Hf13.1La10.7Zr7.6Ta3.1O65.4 glass | r2SCAN with HSE06's shift (remark: a learned potential made the glass) | calculated optical gap E_opt from Tauc extrapolation: 5.123 eV | n (λ = 633 nm): 2.082
gallium-germanium-selenium glass (27 at.% Ga, 38 at.% Ge and 35 at.% Se) | r2SCAN with HSE06's shift (remark: a learned potential made the glass; this method failed a lab check: Tauc gap, between like materials) | calculated optical gap E_opt from Tauc extrapolation: 1.028 eV
La21.4Zr15.5O63.1 glass | r2SCAN with HSE06's shift (remark: a learned potential made the glass) | calculated optical gap E_opt from Tauc extrapolation: 5.215 eV | n (λ = 633 nm): 2.096
glassy 25.9Al$_2$O$_3$–51.9TiO$_2$–22.2Ta$_2$O$_5$ (mol%) | r2SCAN with HSE06's shift (remark: a learned potential made the glass) | calculated optical gap E_opt from Tauc extrapolation: 4.201 eV | n (λ = 633 nm): 2.113
silicon-sulfur glass (42 at.% Si and 58 at.% S) | r2SCAN with HSE06's shift (remark: a learned potential made the glass; this method failed a lab check: Tauc gap, between like materials) | calculated optical gap E_opt from Tauc extrapolation: 2.820 eV
indium-germanium-tellurium glass (10 at.% In, 34 at.% Ge and 56 at.% Te) | r2SCAN with HSE06's shift (remark: a learned potential made the glass; this method failed a lab check: Tauc gap, between like materials) | calculated optical gap E_opt from Tauc extrapolation: 0.480 eV
Si20.5Al18.1O47.9N13.5 glass | r2SCAN with HSE06's shift (remark: a learned potential made the glass) | calculated optical gap E_opt from Tauc extrapolation: 5.423 eV | n (λ = 633 nm): 1.691
Si21.7Al11.8B2.1O64.3 glass | r2SCAN with HSE06's shift (remark: a learned potential made the glass) | calculated optical gap E_opt from Tauc extrapolation: 6.588 eV | n (λ = 633 nm): 1.511
germanium-tellurium-selenium glass (48 at.% Ge, 14 at.% Te and 38 at.% Se) | r2SCAN with HSE06's shift (remark: a learned potential made the glass; this method failed a lab check: Tauc gap, between like materials) | calculated optical gap E_opt from Tauc extrapolation: 0.847 eV
germanium-arsenic-tellurium-selenium glass (35 at.% Ge, 24 at.% As, 28 at.% Te and 13 at.% Se) | r2SCAN with HSE06's shift (remark: a learned potential made the glass; this method failed a lab check: Tauc gap, between like materials) | calculated optical gap E_opt from Tauc extrapolation: 0.695 eV
La20.6Hf16.2O63.2 glass | r2SCAN with HSE06's shift (remark: a learned potential made the glass) | calculated optical gap E_opt from Tauc extrapolation: 5.399 eV | n (λ = 633 nm): 2.056
germanium-antimony-tellurium-selenium glass (23 at.% Ge, 27 at.% Sb, 26 at.% Te and 24 at.% Se) | r2SCAN with HSE06's shift (remark: a learned potential made the glass; this method failed a lab check: Tauc gap, between like materials) | calculated optical gap E_opt from Tauc extrapolation: 0.691 eV
germanium-tellurium-selenium glass (30 at.% Ge, 38 at.% Te and 32 at.% Se) | r2SCAN with HSE06's shift (remark: a learned potential made the glass; this method failed a lab check: Tauc gap, between like materials) | calculated optical gap E_opt from Tauc extrapolation: 0.966 eV
(Ta0.8Nb0.2)2O5 glass | r2SCAN with HSE06's shift (remark: a learned potential made the glass) | calculated optical gap E_opt from Tauc extrapolation: 4.486 eV | n (λ = 633 nm): 2.126
germanium-tellurium-selenium-sulfur glass (24 at.% Ge, 27 at.% Te, 29 at.% Se and 20 at.% S) | r2SCAN with HSE06's shift (remark: a learned potential made the glass; this method failed a lab check: Tauc gap, between like materials) | calculated optical gap E_opt from Tauc extrapolation: 1.155 eV
amorphous Zr38Ta37Ti25 oxide | r2SCAN with HSE06's shift (remark: a learned potential made the glass) | calculated optical gap E_opt from Tauc extrapolation: 4.396 eV | n (λ = 633 nm): 2.214
germanium-silicon-arsenic-selenium glass (21 at.% Ge, 18 at.% Si, 27 at.% As and 34 at.% Se) | r2SCAN with HSE06's shift (remark: a learned potential made the glass; this method failed a lab check: Tauc gap, between like materials) | calculated optical gap E_opt from Tauc extrapolation: 0.931 eV
amorphous As30Se59Te11 | r2SCAN with HSE06's shift (remark: a learned potential made the glass; this method failed a lab check: Tauc gap, between like materials) | calculated optical gap E_opt from Tauc extrapolation: 1.297 eV
amorphous Ge44As21Se35 | r2SCAN with HSE06's shift (remark: a learned potential made the glass; this method failed a lab check: Tauc gap, between like materials) | calculated optical gap E_opt from Tauc extrapolation: 0.680 eV
germanium-selenium-sulfur glass (46 at.% Ge, 40 at.% Se and 14 at.% S) | r2SCAN with HSE06's shift (remark: a learned potential made the glass; this method failed a lab check: Tauc gap, between like materials) | calculated optical gap E_opt from Tauc extrapolation: 1.037 eV
amorphous Sb31Te45Se24 | r2SCAN with HSE06's shift (remark: a learned potential made the glass; this method failed a lab check: Tauc gap, between like materials) | calculated optical gap E_opt from Tauc extrapolation: 0.827 eV
Nb19.6La12.5O67.8 glass | r2SCAN with HSE06's shift (remark: a learned potential made the glass) | calculated optical gap E_opt from Tauc extrapolation: 4.579 eV | n (λ = 633 nm): 2.093
Si31Ba8.9Y2.5O23N34.5 glass | r2SCAN with HSE06's shift (remark: a learned potential made the glass) | calculated optical gap E_opt from Tauc extrapolation: 4.416 eV | n (λ = 633 nm): 1.883
La21.4Hf13.3Si2.2O63.1 glass | r2SCAN with HSE06's shift (remark: a learned potential made the glass) | calculated optical gap E_opt from Tauc extrapolation: 5.434 eV | n (λ = 633 nm): 2.027